180° wall between polar domains on the (11-20) plane of wurtzite AlP, the armchair inversion boundary / GGA-PBEsol (remark: not checked against measurements) / domain wall formation energy per unit area: 231.7 mJ/m² / energy barrier for domain-wall motion by one step, per unit area: 229.8 mJ/m² / polarisation difference between the two domains separated by the wall: 184.1 μC/cm²
perovskite LaAlO3, (001) film at +1% biaxial strain, space group Imma, pseudocubic axes a ≤ b, single domain at 0 K and fixed strain / DFT-LDA (remark: not checked against measurements) / minimum eigenvalue of the total (electronic + ionic) dielectric tensor: 24.2 / middle eigenvalue of the static dielectric tensor: 25.1 / largest eigenvalue of the static dielectric tensor: 30.2
amorphous SiO2 with 4.1 OH per 100 Å² of surface, reaction O-H* + Ru(acac)2(CO)2 → O-Ru(acac)(CO)2* + Hacac (Ru(acac)2(CO)2 = bis(acetylacetonato)dicarbonylruthenium) at a full inhibitor layer of bis(dimethylamino)dimethylsilane (bound by SiMe2(NMe2)2 + H* → SiC4H12N* + C2H7N; 2.1 per nm²), less one molecule per cell,, 1.45 nm² cell / rev-vdW-DF2//r2SCAN+rVV10 (remark: not checked against measurements; one patch of a glass that a learned potential made; the reference layer relaxed to a lower form; the slab has a lower form) / energy of the transition state with respect to the separated reactants: 0.93 eV / barrier height measured from the adsorbed state: 1.88 eV / change in transition-state energy on inhibition, inhibited minus uninhibited, most favourable site on each surface: 1.06 eV / reaction energy with the products still adsorbed, referenced to the separated reactants: 0.22 eV / net reaction energy with reactants and products at infinite separation: 1.02 eV
ligand-exchange pathway from HfI4 + Si2H6 to HfHI3 + SiH3SiH2I in the gas phase / CCSD(T)//ωB97X-D3(BJ) (remark: not checked against measurements) / enthalpy of reaction at 298 K: 116.9 kJ mol⁻¹
t-phase (P42/nmc) HfO2 with Y and Gd dopants on 6.25% and 6.25% of the cation sites and compensating vacancies on 3.12% of the O sublattice, stress-free, one quasi-random Hf28Y2Gd2O62 cell / r2SCAN+rVV10 (remark: not checked against measurements; the tetragonal cell is distorted, and is tetragonal only on average; 4f levels left out) / calculated electronic band gap (counting any defect levels): 4.87 eV
gaseous W(NH2), name: amidotungsten / B2GP-PLYP-D3(BJ)//ωB97X-D3(BJ) (remark: not checked against measurements; a ground state's spin is unsure) / vertical ionization energy: 6.83 eV / first adiabatic ionization energy: 6.83 eV / VEA: 0.35 eV / adiabatic electron affinity EA_ad: 0.46 eV
bond scission in C2H5* to give CH3* and CH2* on a β-Mo2N(001) slab terminated by Mo and N atoms / harmonic transition-state theory on rev-vdW-DF2 (remark: this method missed its lab check on barriers) / log10(k_f/s⁻¹) at 200 °C: 2.6 / log10(k_f/s⁻¹) at 300 °C: 4.5 / log10(k_f/s⁻¹) at 400 °C: 5.8 / log10 of the reverse rate coefficient in s⁻¹ per surface site at 300 °C, for unit coverages of the reacting species: 1.6
non-crystalline In–Ga–Zn oxide with [In]:[Ga]:[Zn] = 1:1:4, O atom (of a hydroxyl; neighbours Zn at 2.00 Å (which has 4 O), Zn at 2.03 Å (4 O), Zn at 2.08 Å (6 O); H at 1.002 Å; 1.0 Å from the defect) at interstitial H (charge +1; as a hydroxyl; nearest metals Zn at 2.4 Å, Zn at 2.4 Å, Zn at 2.5 Å, Zn at 2.7 Å and Zn at 2.8 Å), 1 eV broadening, energy scale calibrated to ZnO's measured peak / r2SCAN with half a core hole (remark: not checked against measurements; a learned potential made the glass) / O K-edge absorption cross section at the 1st of 2 peaks: 1.41 Mb / maximum cross-section σ_max of O K-edge absorption peak 2 of 2: 0.48 Mb
amorphous Ga-Zn-O with Ga:Zn = 2:1, O atom (bonded to 3 Ga; 3.09 Å from the defect) at an O vacancy (charge +2; the missing O was bonded to 3 Ga; nearest metals Ga at 2.0 Å, Ga at 2.2 Å, Ga at 2.4 Å, Zn at 3.1 Å and Ga at 3.1 Å) / r2SCAN meta-GGA (remark: such values missed their lab check; a learned potential made the glass) / nuclear quadrupole coupling constant C_Q of ¹⁷O: 6.08 MHz / electric-field-gradient (EFG) asymmetry η: 0.39
reactant complex of the gas-phase oxidative addition Ru(cymene) + NH3 → RuH(cymene)(NH2), triplet; cymene: p-cymene / PBE0-D3(BJ)//ωB97X-D3(BJ) (ωB97X-V for some structures) (remark: not checked against measurements) / H(298 K) − ΣH(free reactants, 298 K): -96.2 kJ mol⁻¹
cubic copper (Fm-3m), (111) cleavage with Pt replacing Cu atoms at the fracture plane, 4.52 Pt per nm² or 1 per 4 primitive cells of the plane, neutral cell, cut between atomic planes 2.06 Å apart, with Pt on the relaxed surface after cleaving / r2SCAN meta-GGA / work function (of the face with Pt): 5.04 eV
bare Mo(110), reaction [C2H5O]* + Ru(tmm)(CO)3 → [C2H5O]Ru(tmm)(CO)2* + CO (Ru(tmm)(CO)3 = tricarbonyl(trimethylenemethane)ruthenium) at a full inhibitor layer of ethanol (bound by EtOH → C2H5O* + ½ H2; 5.9 per nm²), 1.54 nm² cell / r2SCAN+rVV10 (remark: not checked against measurements; from a constrained structure, not a true saddle) / energy of the transition state with respect to the separated reactants: 2.49 eV / barrier height measured from the adsorbed state: 2.98 eV
amorphous In-Ga-Zn oxide (In:Ga:Zn = 2:1:1), O atom (bonded to 2 In, 1 Ga and 1 Zn; 3.79 Å from the defect) at an O vacancy holding two H (charge +2; as one H on metal and a hydroxyl; the missing O was bonded to 4 In; nearest metals In at 2.0 Å, In at 2.3 Å, In at 2.4 Å, In at 2.7 Å and In at 3.6 Å) / r2SCAN meta-GGA (remark: not checked against measurements; a learned potential made the glass; without the cell's charged background, about 0.2 eV higher per unit of positive charge; with the core hole its sign may differ) / O 1s XPS binding energy shift (initial-state approximation) referenced to the mean of all O sites in the defect-free film: -0.23 eV / change in the atom's initial-state O 1s binding energy on introducing the defect: 0.15 eV
amorphous In-Zn oxide (In:Zn = 1:1), Zn atom (bonded to 4 O; 2.51 Å from the defect) at interstitial H (charge +1; as a hydroxyl; nearest metals In at 2.3 Å, Zn at 2.5 Å, In at 2.6 Å, In at 2.6 Å and In at 2.9 Å) / r2SCAN meta-GGA (remark: such values missed their lab check; a learned potential made the glass) / ⁶⁷Zn C_Q: -19.9 MHz / electric-field-gradient (EFG) asymmetry η: 0.61
zinc-blende AlAs (F-43m), Mn on Al's site, with the pure elements as reservoirs / HSE06 hybrid DFT (remark: a hybrid suits this metal reservoir poorly; not checked against measurements) / formation energy with the Fermi level at midgap: 0.41 eV / ground-state defect charge for E_F − E_V = E_g/2: -1 e / charge-state +1 formation energy (E_F at the VB maximum): 0.94 eV / charge-state 0 formation energy (E_F at the VB maximum): 0.98 eV / charge-state -1 formation energy (E_F at the VB maximum): 1.46 eV
aqueous species Al(C6H5O7)(OH)(H2O)2⁻, octahedral, singlet, ligand bound by 1 alcohol OH and 2 carboxyl O, protonated at coordinated alcohol O; ligand, in any protonation state: citrate / ωB97M-V/SMD//B3LYP-D4 with no outer waters / smallest Wiberg index between aluminum and a coordinated carboxyl oxygen: 0.39 / largest aluminum–carboxyl oxygen Wiberg bond order: 0.42 / Wiberg bond order from Al to the ligand's alcohol OH: 0.33 / Al–OH Wiberg bond index: 0.58 / lowest Al–OH2 Wiberg bond index: 0.31 / maximum aluminum–water bond order (Wiberg): 0.32
o-Hf0.5Zr0.5O2 layer with TiN(111) contacts on both sides and a surplus of 5.6 O atoms per nm², O atom (bonded to 2 Zr at 2.08 to 2.28 Å and 2 Hf at 2.16 to 2.21 Å; 2.4 Å from the defect's centre; 4.1 Å into the orthorhombic Hf0.5Zr0.5O2 from the electrode's outer plane that the polarization points away from) at an O vacancy (3.8 Å into the orthorhombic Hf0.5Zr0.5O2 from the electrode's outer plane that the polarization points away from) in a stack / LAK ΔSCF on r2SCAN geometries (remark: atoms' shifts narrowly missed their lab check; one small model of the interface; the oxide has a head-to-head domain wall; the oxide's binding energies are probably too high) / O 1s binding energy relative to the Fermi level, calibrated to one measured line: 531.78 eV
InGaZnO4 in the amorphous state, O atom (bonded to 1 In and 2 Ga; 3.05 Å from the defect) at an O vacancy holding one H (charge -1; as H on metal; the missing O was bonded to 3 In and 1 Ga; nearest metals Ga at 2.0 Å, Ga at 2.2 Å, In at 2.3 Å, In at 2.3 Å and In at 2.9 Å) / LAK on r2SCAN geometries (remark: such values missed their lab check; a learned potential made the glass; metals trap two of the electrons, and in HSE06 such forms are almost never as stable as charge +1; includes a lasting rearrangement of the glass) / nuclear quadrupole coupling constant C_Q of ¹⁷O: 3.31 MHz
extra Ru atom in borophosphosilicate glass with 3 B and 2 P per 14 Si, charge +1, mean over cells / HSE06 on r2SCAN geometries (remark: not checked against measurements; the glass is a bond-switching model) / E_m for migration 10 Å away from the lowest-energy site: 1.42 eV
the reaction SiH2F2* → SiHF2* + H* on Si-terminated C54-TiSi2(111) / harmonic transition-state theory on r2SCAN+rVV10//rev-vdW-DF2 (remark: the same calculation in rev-vdW-DF2 missed its lab check on barriers; the path may rise further; only an estimate, as no saddle converged) / log10(k_f/s⁻¹) at 200 °C: 11.6 / log10(k_f/s⁻¹) at 300 °C: 11.7 / log10(k_f/s⁻¹) at 400 °C: 11.8 / log10 of the reverse rate coefficient in s⁻¹ per surface site at 300 °C, for unit coverages of the reacting species: 9.3 / reactive sticking coefficient at 300 °C (log10): -0.5
gas-phase reaction MoOBr3 → MoBr3 + O / a collision-limit estimate on ωB97M-V//PBE0-D3(BJ) with Lindemann falloff (remark: not checked against measurements) / decadic logarithm of the maximum rate coefficient in s⁻¹ at 300 °C in 100 Pa of N2: -35.1
CH3CH2CH2* → CH3CHCH2* + H* on Al/Ni-terminated NiAl(110) / rev-vdW-DF2 (remark: not checked against measurements) / Δ_rE for separately adsorbed species: 0.05 eV
all-amorphous La2O3-on-SiO2 stack, mean line of the regular O atoms inside the amorphous SiO2 in a stack / r2SCAN ΔSCF on HSE06 geometries (remark: one small model of the interface; includes this model's interface dipole) / O 1s core-level binding energy referenced to the a-La2O3 VBM (calibrated against one experimental line): 531.42 eV
cubic IrSn2 (Fm-3m), r2SCAN structure / GGA-PBEsol / specific Sharvin conductance, (001) plane: 0.646 ×10¹⁵ S/m² / specific Sharvin conductance, (110) plane: 0.642 ×10¹⁵ S/m² / specific Sharvin conductance, (111) plane: 0.659 ×10¹⁵ S/m²